Relaxed structures from a DFT study of a Si vacancy near the interface of SiO2 on relaxed Si0.5Ge0.5(001)

They can include metastable forms and reference structures, such as a clean host or a free molecule. Learned potentials proposed many of the starting structures, and made any amorphous part.

A periodic cell (Ge47H4O72Si88), relaxed in r2SCAN:
211
Lattice="11.1006 0 0 0 11.1006 0 0.0499 0.6202 30.3851" pbc="T T T"
O 10.476 5.481 0.072
O 10.761 0.356 0.221
Ge 6.734 1.385 0.548
Ge 1.643 7.366 0.483
O 5.158 9.366 0.458
Si 4.707 4.839 0.713
Si 6.637 6.369 0.715
Si 9.796 10.224 0.734
Si 0.906 1.157 0.907
Si 9.588 4.418 0.929
Si 5.791 8.389 1.717
O 1.661 0.043 1.845
Si 2.834 5.788 1.858
Ge 11.09 8.557 1.894
Ge 5.493 2.986 2.03
Si 8.213 0.184 2.053
Ge 11.077 2.966 2.075
Si 8.222 5.679 2.301
Ge 3.944 1.43 3.141
Si 1.295 10.107 3.139
Ge 4.18 7.274 3.194
Si 1.488 4.391 3.3
Si 6.908 9.828 3.318
Ge 9.693 7.205 3.367
Ge 9.562 1.648 3.451
Si 6.91 4.251 3.534
Si 2.817 8.781 4.527
Ge 5.511 0.242 4.629
Si 2.874 3.009 4.648
Ge 11.057 0.205 4.728
Ge 0.047 5.76 4.686
Ge 5.475 5.77 4.716
Si 8.337 8.594 4.746
Si 8.295 3.008 4.912
Ge 1.437 1.653 6.05
Ge 1.464 7.275 5.978
Si 4.083 4.406 6.114
Si 9.733 4.414 6.136
Ge 6.966 7.15 6.09
Si 9.68 9.947 6.142
Si 4.154 9.989 6.059
Ge 6.935 1.531 6.162
Si 2.753 5.815 7.447
Si 2.766 0.207 7.456
Si 8.332 0.182 7.54
Ge 0.037 3.031 7.492
Ge 5.532 3.031 7.484
Si 8.329 5.748 7.493
Ge 0.025 8.583 7.477
Ge 5.542 8.598 7.453
Ge 4.115 1.613 8.874
Ge 9.715 1.606 8.883
Si 1.417 4.426 8.86
Si 6.973 4.371 8.876
Ge 4.136 7.177 8.854
Ge 9.688 7.161 8.874
Si 1.433 9.946 8.878
Si 6.952 9.93 8.885
Si 2.775 3.051 10.247
Ge 5.542 5.743 10.242
Si 8.347 3.01 10.257
Ge 11.082 5.722 10.269
Si 2.784 8.569 10.266
Si 8.303 8.567 10.252
Ge 0.026 11.295 10.287
Ge 5.551 11.304 10.272
Si 4.136 4.386 11.644
Ge 1.422 7.118 11.646
Si 9.672 9.915 11.62
Ge 1.443 1.644 11.676
Ge 6.992 1.622 11.67
Si 9.684 4.348 11.671
Ge 6.949 7.149 11.655
Si 4.152 9.924 11.651
Ge 5.582 3.084 13.04
Si 8.297 5.704 13.018
Ge 11.051 8.514 12.976
Si 2.825 11.303 13.024
Si 8.352 11.274 13.037
Ge 11.117 3.037 13.101
Si 2.758 5.682 13.065
Ge 5.521 8.543 13.071
Si 1.372 9.907 14.264
Ge 4.242 1.616 14.413
Ge 9.692 7.031 14.402
Si 7.013 9.876 14.401
Ge 9.693 1.596 14.458
Si 6.927 4.47 14.5
Ge 4.062 7.114 14.463
Si 1.44 4.35 14.555
Si 2.602 8.534 15.727
Si 8.307 3.047 15.793
Si 8.361 8.483 15.761
Ge 0.054 11.227 15.771
Ge 5.697 11.271 15.797
Si 2.803 2.89 15.891
Ge 0.036 5.764 15.959
Ge 5.502 5.853 15.959
Ge 3.737 10.27 16.848
Si 1.989 0.856 16.956
Si 10.171 9.406 16.951
Si 0.819 7.761 17.117
Si 7.125 1.572 17.151
Si 4.217 4.263 17.242
Ge 9.809 4.164 17.314
Si 6.943 7.324 17.272
H 10.803 3.09 17.78
O 8.336 0.901 18.068
O 7.654 6.218 18.226
O 6.351 8.44 18.339
H 3.935 9.892 18.312
Si 5.479 2.628 18.404
O 3.308 5.062 18.404
O 9.748 9.806 18.5
O 1.808 0.73 18.619
O 4.321 1.524 18.787
O 1.03 7.637 18.773
Si 8.791 5.442 19.066
Si 8.868 10.971 19.192
Si 2.89 1.51 19.54
O 0.888 5.147 19.506
O 2.243 2.969 19.637
Si 2.373 4.548 19.627
O 9.834 6.554 19.65
O 6.085 3.114 19.832
Si 0.336 6.632 19.84
Si 6.526 9.059 19.826
O 7.548 10.309 19.867
O 9.82 0.633 20.278
O 8.07 4.743 20.35
O 5.077 9.55 20.392
Si 6.647 4.186 20.883
O 7.066 7.937 20.89
O 3.168 0.95 21.015
O 5.543 5.364 21.011
O 2.954 4.947 21.075
O 3.833 7.367 21.204
O 0.703 6.999 21.37
Si 4.147 5.845 21.649
Si 4.299 8.851 21.639
Si 10.397 11.332 21.741
O 9.963 9.787 21.933
O 0.896 11.387 22.006
O 3.026 9.708 22.123
Si 2.492 11.241 22.225
O 6.844 3.418 22.282
Si 6.854 7.918 22.5
O 9.686 1.163 22.842
O 5.418 8.63 22.818
Si 0.538 6.784 22.959
O 6.938 6.412 23.073
O 4.138 5.682 23.265
O 7.995 8.726 23.27
Si 9.56 9.039 23.297
O 11.09 5.335 23.412
O 10.531 7.797 23.512
O 2.984 0.716 23.656
O 1.94 7.023 23.725
Si 6.516 3.009 23.805
O 5.078 2.294 23.93
O 9.655 3.399 24.114
Si 9.193 1.879 24.194
O 7.58 1.889 24.289
Si 3.168 6.257 24.437
Si 10.11 4.843 24.602
Si 7.221 5.862 24.576
O 9.739 9.973 24.562
Si 3.962 1.441 24.72
O 6.601 4.367 24.7
O 8.817 5.798 24.807
O 3.964 7.335 25.332
O 2.676 5.051 25.391
O 9.805 1.211 25.54
O 3.086 2.475 25.59
O 6.563 6.92 25.622
Si 10.215 10.777 25.832
O 4.64 11.481 25.763
O 10.883 4.727 26.016
O 0.719 10.606 26.022
Si 5.223 7.523 26.323
Si 3.159 3.871 26.383
O 5.287 9.101 26.707
O 4.641 4.191 26.941
Si 4.521 10.485 27.032
O 9.491 10.168 27.148
O 2.958 10.277 27.405
Si 1.456 10.862 27.443
Si 10.688 4.892 27.608
O 1.379 1.338 27.698
O 2.284 3.751 27.726
O 5.014 6.693 27.696
O 9.179 5.415 27.897
Si 5.193 5.136 28.129
O 0.625 6.028 28.144
O 6.736 4.686 28.284
O 10.968 3.478 28.393
O 5.2 11.129 28.407
Si 1.313 2.726 28.499
Si 10.125 9.636 28.537
O 0.59 10.119 28.594
O 10.194 8.042 28.7
Si 8.007 5.359 29.006
Si 0.186 7.019 29.363
O 4.429 4.967 29.543
H 7.415 2.356 29.589
O 7.484 6.791 29.621
O 9.211 10.251 29.722
O 1.802 2.39 30.018
Si 5.515 11.293 29.978
O 8.559 4.416 30.22
H 2.696 9.02 30.358

A periodic cell (Ge47H4O72Si88, charge -4), relaxed in r2SCAN:
211
Lattice="11.1006 0 0 0 11.1006 0 0.0499 0.6202 30.3851" pbc="T T T"
O 3.154 0.123 0.103
O 10.422 5.454 0.083
O 0.496 0.169 0.473
Ge 6.511 1.177 0.561
Ge 1.668 7.346 0.587
O 4.954 9.32 0.566
Si 4.71 4.803 0.735
Si 1.884 1.069 0.797
Si 6.612 6.344 0.752
Si 9.624 4.291 0.925
Si 10.258 10.378 0.867
Si 5.739 8.392 1.701
Si 8.34 0.23 1.947
Si 2.855 5.74 1.91
Ge 0.161 2.811 1.967
Ge 5.475 2.909 1.999
Ge 0.165 8.6 2.092
Si 8.211 5.573 2.3
Ge 3.665 1.466 2.975
Si 6.993 9.815 3.203
Si 1.411 4.382 3.297
Ge 4.203 7.215 3.261
Ge 9.675 7.169 3.329
Si 1.599 10.06 3.324
Ge 9.665 1.62 3.417
Si 6.879 4.159 3.53
Ge 5.379 0.133 4.435
Si 2.729 2.96 4.652
Ge 5.474 5.68 4.736
Ge 11.079 5.724 4.7
Si 8.301 8.542 4.721
Si 2.772 8.567 4.707
Ge 11.079 11.177 4.72
Si 8.31 2.928 4.876
Ge 6.854 1.443 6.037
Ge 1.365 1.573 6.081
Si 4.055 4.299 6.099
Si 9.691 4.354 6.145
Ge 1.428 7.112 6.088
Ge 6.947 7.097 6.094
Si 4.147 9.898 6.058
Si 9.645 9.886 6.131
Si 2.764 11.251 7.447
Ge 5.526 2.949 7.455
Ge 11.086 2.974 7.516
Si 2.724 5.658 7.487
Si 8.312 5.703 7.502
Ge 5.537 8.545 7.473
Ge 11.096 8.529 7.49
Si 8.244 11.215 7.48
Ge 4.098 7.099 8.847
Ge 9.622 1.54 8.86
Ge 4.106 1.553 8.879
Si 1.398 4.322 8.907
Si 6.956 4.312 8.864
Ge 9.668 7.11 8.899
Si 1.423 9.895 8.878
Si 6.935 9.879 8.901
Ge 5.523 5.681 10.235
Si 2.769 2.986 10.271
Si 8.313 2.97 10.256
Ge 11.077 5.672 10.285
Si 2.769 8.52 10.258
Si 8.294 8.529 10.266
Ge 5.548 11.253 10.284
Ge 11.097 11.252 10.261
Ge 6.939 7.097 11.648
Si 4.129 9.879 11.638
Si 9.664 9.881 11.628
Ge 1.427 1.576 11.665
Ge 6.974 1.586 11.691
Si 4.119 4.339 11.658
Si 9.655 4.309 11.668
Ge 1.416 7.083 11.662
Si 8.287 5.668 13.007
Ge 11.046 8.494 12.982
Si 8.347 11.244 13.032
Si 2.806 11.253 12.984
Ge 0.025 3.015 13.085
Ge 5.582 3.076 13.062
Si 2.757 5.641 13.064
Ge 5.524 8.525 13.063
Si 1.376 9.889 14.257
Ge 4.216 1.585 14.411
Ge 9.675 7.009 14.408
Si 7.01 9.867 14.412
Ge 9.692 1.581 14.454
Si 6.933 4.467 14.526
Ge 4.056 7.096 14.458
Si 1.456 4.315 14.557
Si 2.61 8.537 15.719
Si 8.307 3.041 15.789
Si 8.378 8.491 15.762
Ge 0.086 11.23 15.764
Ge 5.722 11.28 15.811
Si 2.817 2.893 15.905
Ge 0.056 5.759 15.934
Ge 5.507 5.85 15.958
Si 10.199 9.416 16.941
Ge 3.749 10.274 16.853
Si 2.011 0.865 16.976
Si 0.831 7.759 17.09
Si 7.148 1.569 17.159
Si 4.226 4.267 17.229
Si 6.948 7.346 17.25
Ge 9.826 4.165 17.28
H 10.806 3.115 17.836
O 8.391 0.989 18.134
O 7.641 6.249 18.241
O 6.392 8.483 18.341
H 3.92 9.873 18.32
Si 5.498 2.65 18.374
O 3.303 5.073 18.407
O 9.81 9.858 18.503
O 1.829 0.759 18.658
O 4.344 1.554 18.822
O 1.06 7.637 18.76
Si 8.81 5.46 19.017
Si 8.943 11.024 19.203
Si 2.916 1.545 19.561
Si 2.387 4.578 19.638
O 0.892 5.167 19.578
O 9.841 6.582 19.62
O 2.26 2.998 19.713
O 6.111 3.13 19.82
Si 0.338 6.666 19.828
Si 6.591 9.113 19.809
O 7.633 10.342 19.892
O 9.895 0.667 20.322
O 8.113 4.761 20.326
O 5.156 9.64 20.392
Si 6.672 4.232 20.828
O 5.583 5.43 20.924
O 7.11 7.983 20.88
O 3.205 0.997 21.051
O 2.987 5.021 21.075
O 3.895 7.443 21.119
O 0.657 7.103 21.36
Si 4.203 5.924 21.581
Si 4.358 8.912 21.602
Si 10.458 11.401 21.795
O 9.986 9.877 22.026
O 3.07 9.735 22.101
O 0.957 11.424 22.081
O 6.837 3.518 22.262
Si 2.56 11.272 22.261
Si 6.891 7.953 22.482
O 5.459 8.676 22.797
O 9.781 1.27 22.891
O 6.948 6.445 23.044
Si 0.557 6.879 22.951
O 4.239 5.815 23.2
O 8.042 8.718 23.278
O 11.062 5.443 23.385
Si 9.584 9.114 23.379
O 10.634 7.934 23.6
O 3.107 0.68 23.698
O 1.996 7.069 23.651
Si 6.523 3.095 23.778
O 5.096 2.368 23.915
O 7.594 1.97 24.221
Si 9.206 1.976 24.22
O 9.675 3.496 24.177
Si 3.236 6.329 24.37
Si 10.116 4.965 24.612
Si 7.214 5.941 24.567
O 6.616 4.437 24.697
O 9.636 10.051 24.654
Si 4.057 1.461 24.761
O 8.811 5.905 24.788
O 2.755 5.056 25.225
O 3.97 7.399 25.322
O 9.7 1.301 25.602
O 3.118 2.483 25.577
O 6.551 7.013 25.585
O 4.823 11.598 25.827
Si 10.163 10.88 25.9
O 10.907 4.93 26.005
O 0.675 10.826 25.965
Si 3.176 3.924 26.3
Si 5.222 7.606 26.335
O 5.297 9.175 26.729
O 4.63 4.242 26.915
O 2.953 10.375 27.109
Si 4.554 10.585 27.101
O 9.543 10.236 27.241
Si 1.497 10.98 27.367
O 2.178 3.901 27.533
Si 10.674 5.023 27.611
O 5.022 6.727 27.668
O 1.394 1.421 27.787
O 9.147 5.498 27.87
Si 5.197 5.168 28.124
O 6.738 4.707 28.234
O 0.581 6.163 28.177
O 10.939 3.57 28.313
Si 1.321 2.89 28.461
O 0.762 10.052 28.454
Si 10.275 9.736 28.613
O 4.971 11.141 28.561
O 10.175 8.158 28.88
Si 8.002 5.353 29.016
O 4.429 5 29.522
Si 0.163 7.072 29.482
H 7.115 2.314 29.615
O 7.451 6.76 29.64
O 9.626 10.584 29.798
O 1.909 2.843 29.937
O 8.585 4.361 30.161
Si 4.75 11.385 30.224
H 2.717 8.937 30.354

A periodic cell (Ge47H4O72Si88, charge -3, net moment 1 μB), relaxed in r2SCAN:
211
Lattice="11.1006 0 0 0 11.1006 0 0.0499 0.6202 30.3851" pbc="T T T"
H 2.706 8.385 -0.002
O 5.442 0.544 0.16
O 10.478 5.535 0.167
O 5.01 9.099 0.368
O 0.332 0.353 0.564
Ge 1.692 7.421 0.597
Ge 6.838 1.598 0.728
Si 4.709 4.835 0.767
Si 6.609 6.357 0.778
Si 10.194 10.42 0.918
Si 9.549 4.473 0.986
Si 1.383 1.547 1.052
Si 5.742 8.353 1.687
Si 2.851 5.795 1.917
Si 8.365 0.271 2.058
Ge 5.414 2.993 2.132
Ge 11.028 3.055 2.149
Ge 0.206 8.689 2.109
Si 8.173 5.686 2.37
Ge 3.499 1.289 2.85
Si 6.945 9.842 3.209
Ge 4.195 7.255 3.284
Si 1.426 4.466 3.36
Ge 9.707 7.254 3.359
Si 1.63 10.14 3.392
Ge 9.642 1.635 3.557
Si 6.863 4.236 3.597
Ge 5.382 0.189 4.451
Si 2.742 2.933 4.588
Ge 11.082 5.79 4.745
Si 2.793 8.615 4.746
Si 8.296 8.599 4.727
Ge 11.107 0.129 4.803
Ge 5.467 5.747 4.791
Si 8.274 2.972 4.949
Ge 6.849 1.451 6.09
Ge 1.4 1.627 6.118
Si 4.042 4.3 6.076
Ge 1.436 7.163 6.119
Ge 6.953 7.157 6.121
Si 4.18 9.944 6.086
Si 9.694 4.396 6.171
Si 9.637 9.924 6.16
Si 2.778 0.179 7.471
Ge 5.51 2.97 7.466
Ge 11.093 3.008 7.535
Si 2.724 5.673 7.489
Si 8.305 5.741 7.519
Ge 5.541 8.582 7.505
Ge 11.09 8.561 7.514
Si 8.258 11.251 7.528
Ge 4.106 7.113 8.848
Ge 4.106 1.58 8.9
Ge 9.648 1.566 8.883
Si 6.943 4.334 8.865
Si 1.394 4.353 8.923
Ge 9.666 7.137 8.912
Si 1.422 9.924 8.888
Si 6.937 9.907 8.93
Ge 5.52 5.699 10.245
Si 2.763 3 10.285
Si 8.31 2.987 10.26
Ge 11.066 5.693 10.295
Si 2.764 8.528 10.259
Si 8.29 8.546 10.284
Ge 5.536 11.278 10.303
Ge 11.103 11.27 10.284
Si 4.124 9.889 11.647
Si 9.662 9.895 11.636
Ge 1.425 1.596 11.688
Ge 6.972 1.603 11.693
Si 9.651 4.322 11.674
Si 4.118 4.355 11.661
Ge 1.406 7.097 11.661
Ge 6.931 7.111 11.658
Si 8.279 5.68 13.018
Ge 11.037 8.498 12.986
Si 2.802 11.26 13.011
Si 8.339 11.253 13.037
Ge 11.105 3.019 13.093
Ge 5.571 3.075 13.061
Si 2.744 5.657 13.063
Ge 5.509 8.524 13.065
Si 1.361 9.887 14.267
Ge 4.22 1.586 14.41
Ge 9.669 7.016 14.409
Si 7.001 9.86 14.402
Ge 9.679 1.581 14.453
Si 1.433 4.327 14.547
Si 6.917 4.465 14.515
Ge 4.042 7.101 14.454
Si 2.595 8.528 15.724
Si 8.294 3.035 15.782
Si 8.356 8.483 15.766
Ge 0.053 11.221 15.763
Ge 5.702 11.258 15.799
Si 2.791 2.879 15.879
Ge 0.038 5.757 15.939
Ge 5.484 5.849 15.947
Ge 3.732 10.265 16.849
Si 1.984 0.851 16.95
Si 10.173 9.41 16.949
Si 7.125 1.559 17.14
Si 0.814 7.756 17.095
Si 4.197 4.258 17.204
Si 6.92 7.33 17.249
Ge 9.809 4.154 17.276
H 10.79 3.094 17.804
O 8.351 0.956 18.11
O 7.619 6.215 18.21
Si 5.469 2.636 18.348
O 6.354 8.448 18.343
H 3.91 9.886 18.318
O 3.263 5.051 18.368
O 9.777 9.845 18.507
O 1.797 0.737 18.623
O 4.31 1.546 18.79
O 1.046 7.632 18.759
Si 8.791 5.448 19.002
Si 8.891 11.002 19.199
Si 2.881 1.521 19.531
O 0.853 5.145 19.52
Si 2.345 4.552 19.598
O 9.816 6.583 19.582
O 2.219 2.972 19.672
O 6.108 3.119 19.771
Si 0.312 6.644 19.806
Si 6.55 9.082 19.814
O 7.574 10.325 19.869
O 9.819 0.644 20.329
O 8.097 4.755 20.309
O 5.114 9.598 20.398
Si 6.652 4.218 20.793
O 5.55 5.404 20.87
O 7.094 7.966 20.883
O 3.169 0.951 21.006
O 2.949 4.993 21.027
O 3.855 7.407 21.128
O 0.629 7.04 21.342
Si 4.172 5.879 21.547
Si 4.324 8.872 21.616
Si 10.402 11.357 21.79
O 9.922 9.838 22.034
O 0.907 11.365 22.003
O 3.044 9.709 22.114
O 6.817 3.483 22.211
Si 2.503 11.24 22.216
Si 6.867 7.91 22.486
O 5.431 8.625 22.802
O 9.772 1.23 22.908
Si 0.511 6.79 22.927
O 6.921 6.385 23.007
O 4.214 5.708 23.157
O 10.995 5.358 23.349
O 8.012 8.661 23.307
Si 9.558 9.053 23.389
O 2.99 0.714 23.645
O 1.953 6.926 23.627
O 10.605 7.862 23.568
Si 6.478 3.035 23.713
O 5.03 2.344 23.817
O 7.542 1.906 24.156
Si 9.152 1.919 24.227
O 9.646 3.43 24.254
Si 3.187 6.166 24.329
Si 7.18 5.855 24.523
Si 10.084 4.917 24.617
Si 4.026 1.413 24.677
O 6.58 4.356 24.652
O 9.662 9.96 24.681
O 8.77 5.844 24.767
O 2.739 4.867 25.16
O 3.895 7.215 25.31
O 9.599 1.226 25.611
O 6.5 6.887 25.556
O 4.841 11.454 25.595
O 3.186 2.361 25.669
Si 10.14 10.837 25.915
O 10.895 4.975 26.003
O 0.655 10.857 25.977
Si 3.196 3.836 26.321
Si 5.165 7.472 26.273
O 5.239 9.055 26.51
O 4.631 4.225 26.939
Si 4.573 10.479 26.88
O 2.968 10.417 27.064
O 9.545 10.214 27.273
Si 1.504 10.994 27.36
O 2.188 3.87 27.55
Si 10.664 5.057 27.612
O 4.991 6.706 27.677
O 1.395 1.419 27.839
O 9.145 5.56 27.876
Si 5.183 5.156 28.154
O 0.587 6.162 28.218
O 10.915 3.588 28.292
O 6.74 4.739 28.265
O 5.179 10.971 28.277
Si 1.288 2.898 28.472
O 0.783 10.069 28.466
Si 10.292 9.753 28.645
O 10.196 8.175 28.91
Si 7.993 5.435 29.015
Si 0.196 7.108 29.507
O 4.434 4.99 29.563
H 7.466 2.517 29.734
O 7.438 6.831 29.653
O 9.64 10.601 29.83
Si 5.769 10.867 29.814
O 1.834 2.874 29.976
O 8.605 4.491 30.187

A periodic cell (Ge47H4O72Si88, charge -2), relaxed in r2SCAN:
211
Lattice="11.1006 0 0 0 11.1006 0 0.0499 0.6202 30.3851" pbc="T T T"
Si 1.564 1.124 0.009
O 10.332 5.619 0.104
O 0.263 0.18 0.312
Ge 6.447 1.233 0.509
Ge 1.663 7.37 0.537
O 4.781 9.477 0.649
Si 6.583 6.43 0.73
Si 4.715 4.83 0.765
Si 10.137 10.291 0.812
Si 9.543 4.455 0.927
O 1.497 2.323 1.087
Si 5.667 8.498 1.681
Si 8.275 0.223 1.878
Si 2.869 5.8 1.904
Ge 5.47 2.923 2.037
Ge 0.095 3.064 2.05
Ge 0.233 8.665 2.093
Si 8.171 5.689 2.337
Ge 3.815 1.357 3.124
Si 6.989 9.847 3.22
Ge 9.695 1.57 3.337
Ge 9.743 7.218 3.321
Ge 4.222 7.253 3.265
Si 1.711 10.134 3.284
Si 1.526 4.452 3.374
Si 6.906 4.183 3.522
Ge 5.503 0.184 4.558
Ge 0.058 0.1 4.684
Si 2.849 2.967 4.68
Ge 5.507 5.706 4.736
Ge 0.031 5.772 4.723
Si 2.826 8.625 4.705
Si 8.357 8.574 4.705
Si 8.39 2.951 4.824
Ge 6.973 1.482 6.079
Ge 1.421 1.607 6.069
Si 4.107 4.347 6.131
Si 9.747 4.371 6.13
Ge 6.993 7.127 6.075
Ge 1.492 7.165 6.094
Si 4.212 9.923 6.086
Si 9.705 9.927 6.111
Si 2.804 0.173 7.448
Ge 0.044 2.995 7.509
Ge 5.589 2.979 7.458
Si 2.771 5.708 7.513
Si 8.348 5.72 7.484
Ge 0.039 8.56 7.484
Ge 5.589 8.555 7.483
Si 8.337 11.239 7.514
Ge 4.154 1.578 8.865
Ge 9.709 1.569 8.878
Si 6.996 4.34 8.871
Si 1.432 4.351 8.91
Ge 4.157 7.133 8.865
Ge 9.708 7.133 8.876
Si 1.46 9.919 8.877
Si 6.985 9.896 8.902
Si 2.81 2.994 10.271
Si 8.363 2.983 10.263
Ge 5.564 5.705 10.25
Ge 11.099 5.693 10.28
Si 2.806 8.54 10.27
Si 8.332 8.536 10.268
Ge 0.043 11.268 10.282
Ge 5.572 11.27 10.279
Si 9.698 9.891 11.631
Ge 1.464 1.601 11.69
Ge 7.006 1.598 11.677
Si 9.7 4.322 11.682
Si 4.157 4.356 11.659
Ge 1.44 7.094 11.652
Ge 6.969 7.117 11.662
Si 4.168 9.9 11.659
Si 8.314 5.679 13.036
Ge 11.078 8.495 12.987
Si 2.844 11.273 13.045
Si 8.373 11.257 13.044
Ge 0.042 3.015 13.108
Ge 5.603 3.059 13.057
Si 2.774 5.66 13.073
Ge 5.542 8.52 13.073
Si 1.391 9.888 14.284
Ge 4.257 1.599 14.433
Ge 9.714 7.016 14.409
Si 7.03 9.86 14.405
Ge 9.712 1.584 14.47
Si 6.939 4.449 14.52
Ge 4.074 7.102 14.465
Si 1.458 4.332 14.569
Si 2.622 8.522 15.743
Si 8.323 3.03 15.815
Si 8.387 8.477 15.761
Ge 0.078 11.221 15.787
Ge 5.713 11.249 15.811
Si 2.824 2.881 15.916
Ge 0.056 5.754 15.972
Ge 5.505 5.843 15.966
Ge 3.749 10.262 16.87
Si 2.008 0.852 16.985
Si 10.19 9.404 16.964
Si 0.837 7.757 17.121
Si 7.127 1.555 17.164
Si 6.951 7.327 17.246
Ge 9.816 4.169 17.333
Si 4.215 4.275 17.276
H 10.804 3.106 17.837
O 8.324 0.895 18.116
O 7.648 6.231 18.224
O 6.359 8.464 18.297
H 3.939 9.892 18.336
Si 5.497 2.642 18.416
O 3.278 5.06 18.433
O 9.781 9.818 18.517
O 1.827 0.738 18.654
O 4.322 1.569 18.834
O 1.055 7.656 18.78
Si 8.798 5.478 19.064
Si 8.889 10.966 19.221
Si 2.889 1.54 19.578
O 0.866 5.191 19.579
O 9.829 6.612 19.629
O 2.205 2.985 19.68
Si 2.344 4.567 19.665
O 6.183 3.091 19.823
Si 6.53 9.044 19.798
Si 0.326 6.693 19.86
O 7.587 10.262 19.9
O 9.837 0.645 20.303
O 8.083 4.805 20.365
O 5.087 9.56 20.36
O 7.013 7.866 20.826
Si 6.674 4.195 20.878
O 5.505 5.31 20.975
O 3.187 0.991 21.056
O 2.925 4.972 21.111
O 3.869 7.369 21.194
O 0.645 7.149 21.377
Si 4.322 8.862 21.616
Si 4.149 5.843 21.66
Si 10.428 11.39 21.776
O 9.931 9.878 22.017
O 0.932 11.387 22.022
O 3.046 9.713 22.095
O 6.903 3.454 22.282
Si 2.528 11.247 22.255
Si 6.833 7.849 22.44
O 5.456 8.663 22.782
O 9.786 1.287 22.858
O 6.81 6.357 23.041
Si 0.542 6.922 22.974
O 8.063 8.526 23.164
O 10.999 5.491 23.345
O 4.152 5.701 23.274
Si 9.53 9.089 23.356
O 10.676 8.017 23.647
O 3.047 0.668 23.695
O 1.979 7.056 23.677
O 5.147 2.235 23.845
Si 6.549 3.018 23.793
Si 9.263 1.958 24.227
O 9.74 3.475 24.201
O 7.651 1.947 24.283
Si 3.183 6.303 24.439
Si 10.09 4.98 24.585
Si 7.143 5.876 24.563
O 9.353 10.037 24.618
Si 4.042 1.448 24.723
O 6.563 4.365 24.71
O 8.745 5.861 24.732
O 3.959 7.399 25.325
O 2.666 5.108 25.381
O 3.168 2.561 25.475
O 9.825 1.241 25.561
O 6.518 6.95 25.602
O 0.566 10.433 25.815
Si 10.077 10.768 25.831
O 4.746 11.58 25.825
O 10.892 5.032 25.972
Si 5.207 7.588 26.343
Si 3.152 3.907 26.354
O 5.312 9.162 26.718
O 4.6 4.253 26.964
O 2.901 10.215 27.01
Si 4.49 10.531 27.061
Si 1.427 10.813 27.146
O 9.462 10.232 27.221
O 1.305 1.313 27.267
O 2.202 3.699 27.62
Si 10.648 4.949 27.573
O 4.986 6.744 27.699
O 9.144 5.482 27.871
O 10.844 3.413 28.098
Si 5.169 5.188 28.156
Si 1.175 2.608 28.26
O 6.716 4.741 28.256
O 0.618 5.947 28.276
O 0.701 10.143 28.421
Si 10.243 9.672 28.536
O 4.846 11.11 28.534
O 10.29 8.073 28.627
Si 7.987 5.393 29.007
Si 0.188 7.035 29.421
H 7.089 2.365 29.578
O 4.417 5.006 29.566
O 7.449 6.808 29.64
O 9.522 10.309 29.812
O 8.571 4.42 30.177
Si 4.638 11.477 30.162
O 3.08 0.957 30.29
H 2.743 8.913 30.28
